Simulation summary

## substrate-free HfO2 film 6 cation layers thick, cut parallel to the (001) plane of the tetragonal P42/nmc crystal, Miller indices referred to a 3.6 × 3.6 × 5.2 Å cell, under +3% biaxial strain, clean surfaces
r2SCAN+rVV10 results
remark: not checked against measurements; it may have no barrier to the lower form; only metastable
mean cation Bader charge in cation layer 1 (counted from the surface, mean of both faces): 2.58 e
mean cation Bader charge in cation layer 2 (counted from the surface, mean of both faces): 2.64 e
mean cation Bader charge in cation layer 3 (counted from the surface, mean of both faces): 2.66 e